Calculated properties

At the r2SCAN level, Ti$_6$Al$_2$C in Fm$\bar{3}$m, no. 225 shows a volume per atom of 15 Å^3/atom. According to r²SCAN+rVV10, a (210)-oriented surface of Mg$_4$CdSe$_5$ in I$\bar{4}$, no. 82 has a valence band maximum below the vacuum level of 6.4 eV. According to HSE06, eulytine (Bi$_4$Si$_3$O$_{12}$) has a maximum phonon frequency ω$_{max}$ at Γ (HSE06, no NAC) of 992 1/cm, a HSE06 integrated intensity of the strongest infrared band of 6847 km/mol per formula unit, a total IR intensity per unit volume (HSE06) of 69.20 km/mol per Å³, a fraction of the total IR intensity in the strongest line (HSE06) of 36 % and a position of the strongest IR peak (HSE06) of 886 1/cm. At the r²SCAN with independent particles and HSE06's gap, at long wavelengths level, Mg$_2$Hg$_2$TeSe$_3$ in C2, no. 5 (gap: HSE06, wavelength: 1064, thickness: 500) shows a static refractive index in the independent-particle approximation of 2.568 and a zero-frequency birefringence at the independent-particle level of 0.011. At the r2SCAN level, LiMn$_3$O$_6$ in Cm, no. 8 shows a largest site-resolved magnetic moment of 3.14 μB, a saturation magnetisation μ_0M_s of 0.00 T and an E(lowest non-FM order) − E(FM) of -32 meV per magnetic atom. According to r²SCAN+DMFT at 600 K with J = 0.5 eV and a fixed double counting, paramagnetic, with an assumed rate for phonons, inverse Heusler Fe$_2$CoSi in F$\bar{4}$3m, no. 216 (j: 0.5, double counting: fixed, bands: r2scan, kelvin: 600) has a paramagnetic ρ$_{DMFT}$(600 K) of 121 μΩ-cm. At the r2SCAN level, the (11-1) surface of Ti2TaC2 in C2/c shows a work function φ of 3.6 eV. At the r²SCAN+rVV10 level, Ba$_2$Zr$_7$O$_{16}$ in R$\bar{3}$, no. 148 shows a formation enthalpy of -3.7 eV atom⁻¹. According to r²SCAN+rVV10, rhombohedral BaCeO3 in R-3c has a net spin moment of 0.0 μB per atom. At the r2SCAN level, Hf5Sn3C in P63/mcm shows a volume per atom of 19 Å^3/atom. At the rev-vdW-DF2 level, SbS in P$\bar{3}$m1, no. 164 shows a net spin moment of 0.0 μB per atom. At the r2SCAN level, PbSb2O6-type SrSb$_2$O$_6$ in P$\bar{3}$1m, no. 162 shows a phononic thermal conductivity κ$_{ph}$ parallel to the crystallographic a axis at room temperature from the BTE at the r2SCAN level of 12.99 W m⁻¹ K⁻¹, a κ$_L$ along b at room temperature (r2SCAN, phonon BTE) of 12.99 W m⁻¹ K⁻¹, a lattice thermal conductivity along the c axis at room temperature (BTE, r2SCAN) of 4.89 W m⁻¹ K⁻¹, a MFP below which phonons contribute 50% of κ$_{lat}$ at room temperature (r²SCAN, BTE) of 37.4 nm, a directionally averaged lattice thermal conductivity κ$_l$ at room temperature for a monoisotopic composition (Peierls–Boltzmann equation, r2SCAN) of 10.35 W m⁻¹ K⁻¹ and a four-phonon (4ph) share of scattering among the phonons responsible for heat transport at room temperature from the Peierls–Boltzmann equation in r2SCAN of 4.8 %. According to Boltzmann equation in the hybrid HSE06, with Sc's mass set to 69.7, ScGaO$_3$ in C2/m, no. 12 (temperature: 300, mass of: Sc, mass: 69.7) has a κ$_C$/(κ$_P$ + κ$_C$) at room temperature (phonon BTE, HSE06, mass substitution on one element) of 1.22 %, a relative contribution of four-phonon processes to the scattering of heat-carrying modes at room temperature, from the HSE06 Boltzmann transport equation with the atomic mass of one element modified of 3.7 %, a κ$_L$-weighted median phonon MFP at room temperature (HSE06 BTE, one element's atomic mass modified) of 80.0 nm, an a-axis lattice thermal conductivity at room temperature (BTE, HSE06, atomic mass of one element modified) of 15.19 W m⁻¹ K⁻¹, a lattice thermal conductivity along the b axis at room temperature from the Boltzmann transport equation in HSE06 with the atomic mass of one element changed of 31.75 W m⁻¹ K⁻¹ and a κ$_{lat}$,c (300 K, BTE, HSE06, mass substitution on one element) of 18.10 W m⁻¹ K⁻¹. At the r2SCAN level, CrRh3 in Pm-3m shows a K$_0$ of 241 GPa. At the r2SCAN level, Mg$_4$Au$_2$In$_5$ in P2/m, no. 10 shows a net spin moment of 0.0 μB per atom. At the r2SCAN level, V3W3Si2 in R32 shows a K$_0$ of 256 GPa.